interfacial diffusion of S at the Rh(111)/α-quartz SiO₂(0001) coincidence interface with O termination, 13:4 lattice match, 13.9° rotation, strains of -1.5% and -1.5% in SiO₂; DFT (r2SCAN) (remark: this method missed its lab check; an idealized interface); migration barrier of the pair of substitutional S and a vacancy on Rh sites (along [-101]) 2.36 eV; migration barrier of the pair of substitutional S and a vacancy on Rh sites (along [1-21]) 2.36 eV; migration barrier of the S interstitial or interstitialcy (along [-101]) 0.94 eV; migration barrier of the S interstitial or interstitialcy (along [1-21]) 0.94 eV